Computed values

L12 Pt3Ti, Li substitutional on Pt (Li_Pt), 1 in 24
functional: optB86b-vdW
remark: doubtful: it includes the strain energy of another functional's geometry
substitutional energy: 0.51 eV